First-principles data

Formula & Symmetry & System & Functional & Remark & Result & measured \\
\hline
Zn4SeTe2S & Cm & - & Stillinger-Weber (force field) & - & average volume per atom 24.9 Å^3/atom & - \\
Cs$_2$AlGaC$_4$O$_{12}$ & P-1 & - & r2SCAN meta-GGA & - & average volume per atom 13.4 Å^3/atom & - \\
Ce$_4$Pt$_3$Au & Pmm2 & - & GGA-PBEsol & - & mean density of states in a window of roughly ±0.2 eV centred on E$_F$ 3.305 states/eV per atom; spin polarization near the Fermi level 56.96 %; maximum local spin moment 0.526 μ_B & - \\
MoRuIrO$_6$ & P3m1 & ε$_{biax}$ = -1.2% in the (0001) plane & GGA-PBEsol & - & magnetization M 0.21 Bohr magnetons per atom & - \\
ordered InSb$_{0.5}$As$_{0.5}$ & P-6m2 & - & GGA-PBEsol & - & mean density of states in a window of roughly ±0.4 eV centred on E$_F$ 0.452 states/eV per atom & - \\
KInBiH & P3m1 & - & r2SCANh & - & calculated lowest direct bandgap 0.770 eV & - \\
Pt$_5$Zn$_3$ & Cmmm & uniaxial strain ∥ [001]: +2% & r2SCAN meta-GGA & - & mean density of states in a window of roughly ±0.2 eV centred on E$_F$ 0.491 states/eV per atom; E$_{strained}$ − E$_{unstrained}$ 2.300 meV per atom; uniaxial stress (tension positive) 2.762 GPa & - \\
MnNiSn4 & P4/mmm & - & DFT-LDA & not the ground state & magnetization M 0.54 Bohr magnetons per atom & - \\
Na3AuS2 & R32 & on the lattice of Ag3AuS2 & r2SCAN meta-GGA & - & direction-averaged hole mass m$_h$ (harmonic mean) 1.375 m_0 & - \\
3R-MoSe$_2$ & - & +2% strain along [0001], no Poisson relaxation & LDA (VWN) & - & direction-averaged hole mass m$_h$ (harmonic mean) 1.101 m_0 & MoSe2 (phase not stated): hole mass 0.75 m_e (monolayer, spin-resolved, heavier of two spin-split valence bands) \\
Lu2TeS & P63/mmc & - & PET-OMat-S (machine-learned potential) & - & bulk modulus B 83 GPa & - \\
spinel Si$_3$N$_4$ & - & ε$_{biax}$ = -1.5% in the (111) plane & TM & - & energy at which optical absorption first reaches 10 per micrometre 5.992 eV; optical reflectivity at a wavelength of 589 nm 15.70 %; real refractive index (589 nm) 2.312; extinction coefficient k at 589 nm 0.000; real refractive index (193 nm) 2.974; extinction coefficient k at 193 nm 0.294 & unstrained Si3N4 (phase not stated): refractive index 2.1 (crystalline) \\